Calculated properties

We ran WC on Te_S (site 2 of 2) in CdHgS2 [Pmc2_1, orthorhombic] (1 in 16) (remark: doubtful: it includes the strain energy of another functional's geometry) and found that its substitution energy is 0.50 eV.

When Mo substituting for Si in FeSi2 [P4/mmm] (1 in 16) is calculated with MACE-MPA-0 (machine-learned potential), the substitution energy is 1.20 eV.

When As_Pd (site 2 of 2) in D024 TiPd3 [P6_3/mmc, hexagonal] (1 in 36) is calculated with hybrid DFT (HSE06) (remark: doubtful: it includes the strain energy of another functional's geometry), the substitution energy is 1.49 eV.

We ran PET-MAD-S 1.6 (machine-learned potential) on Bi substituting for Pb (site 1 of 5) in Pb5Sn2S5Se2 [Cm] (1 in 15) and found that its substitution energy is 0.90 eV.